First-principles data

DFT-PBEsol gives In₄AsBi₃ (No. 215) (using the Ga₄AsBi₃ cell parameters) (remark: without LO-TO splitting) a top optical phonon of 247 cm-1.
SOGGA11 predicts that Ba₂SrRuO₆ (No. 87) ((001) plane strained biaxially by -1.5%) (remark: not the ground state) has a density of states within about 0.2 eV of the Fermi level of 0.560 states/eV per atom, a spin polarisation near the Fermi level of 95.55 %, a largest spin moment on one atom of 1.248 μB, an energy relative to the unstrained cell of 3.764 meV/atom and a mean in-plane stress, positive in tension of -2.107 GPa.
DFT (LDA) predicts that SrMg2ZnGa (I4mm) (remark: doubtful: it includes the strain energy of another functional's geometry) has an energy of formation of -0.25 eV/atom.
r2SCAN+D3(BJ) predicts that AuPSeS (No. 1) has a highest zone-centre vibration of the computed cell of 660.1 cm⁻¹ and an energy of mixing from AuPS2 and AuPSe2 in the Cm structure of 3.567 meV/atom.